Calculated properties

Formula, Space group, Case, Theory, Remark, Principal ²⁵Mg hyperfine value (smallest in size) [MHz], Principal ²⁵Mg hyperfine value (middle in size) [MHz], Principal ²⁵Mg hyperfine value (largest in size) [MHz]
magnesia, "Fm-3m, #225", "pair made of a gallium-on-magnesium substitution and a hydrogen interstitial defect, charge -1, spin 1/2, about C3v symmetry, nucleus: Mg with 1 H at 1.84 Å and 6 O at 2.11 to 2.25 Å, 2.88 Å from the atom with the most spin, mean of 3 alike", HSE06, this charge is never the stable one; the isotropic part lacks core polarization, -1.20, -1.27, -2.39